DFT results

Calculations on MnFe6 in C2/m (+1% uniaxial strain along [010]) with MEAM (force field) (remark: not the ground state) yield a strain-induced change in total energy of 0.444 meV per atom and a σ_uniaxial (tensile > 0) of 1.205 GPa.
Calculations on Ca2NiAu3Ga4 in P-4m2 (+2.4% biaxial strain in the (100) plane) with MACE-MPA-0 (machine-learned potential) yield a strain-induced change in total energy of 5.216 meV per atom and a mean in-plane stress (negative in compression) of 1.613 GPa.